Computed values

Within PBE, wurtzite CdSe (P63mc) (+3% uniaxial strain along [0001], other dimensions held) is found to have a min. optical phonon freq. at Γ (imag. as negative) of 33.94 1/cm.

Within r²SCAN, HfAl (P-6m2, No. 187) (on the lattice of TiAl) is found to have a min. optical phonon freq. at Γ (imag. as negative) of 188.2 1/cm.

Within SevenNet-l3i5 (machine-learned potential), Ge4SSe3 (P4/mmm, No. 123) is found to have a min. optical phonon freq. at Γ (imag. as negative) of -130.4 1/cm.

In the lab, unstrained AlP (F-43m) shows a refractive index of 3.03 (near the band gap wavelength). In the lab, unstrained AlP (cubic, F-43m) shows an electronic permittivity of 7.6. zinc-blende AlP (F-43m) (+1.5% biaxial strain in the (001) plane) was studied in RPBE, where its min. optical phonon freq. at Γ (imag. as negative) equals 410.4 1/cm, its mean high-frequency relative permittivity equals 8.051, its direction-averaged n(0) equals 2.837 and its refractive index difference n_e − n_o equals -0.026.

chalcopyrite ZnGeAs2 (I-42d, No. 122) (+0.5% uniaxial strain along [001]) was studied in PET-OMat-S (machine-learned potential), where its min. optical phonon freq. at Γ (imag. as negative) equals 70.52 1/cm.

Within EAM (force field), NiCuAl (P3m1, No. 156) (remark: doubtful: it relaxed to a cell whose proportions differ from the given one's by over 8%) is found to have a min. optical phonon freq. at Γ (imag. as negative) of 83.74 1/cm.

Within rVV10, SnSO4 (Pnma, No. 62) (at 9 GPa) is found to have a min. optical phonon freq. at Γ (imag. as negative) of 39.11 1/cm.

Within LDA, ScGaAlInO6 (R3, No. 146) is found to have a min. optical phonon freq. at Γ (imag. as negative) of 153.4 1/cm.

TlInN2 (P3m1, No. 156) was studied in PET-MAD-S 1.6 (machine-learned potential), where its min. optical phonon freq. at Γ (imag. as negative) equals 42.44 1/cm.

A sheet of ZrS2 (-1.5% biaxial strain in its plane) was studied in PET-OMat-S+D3(BJ) (machine-learned potential), where its min. optical phonon freq. at Γ (imag. as negative) equals 159.5 1/cm.

Within PBE, CaCdZnS3 (P3m1, No. 156) is found to have a min. optical phonon freq. at Γ (imag. as negative) of 31.40 1/cm, a mean high-frequency relative permittivity of 5.240 and a direction-averaged n(0) of 2.289.

MgNiO2 (R-3m, No. 166) was studied in MACE-MPA-0 (machine-learned potential), where its min. optical phonon freq. at Γ (imag. as negative) equals 215.2 1/cm.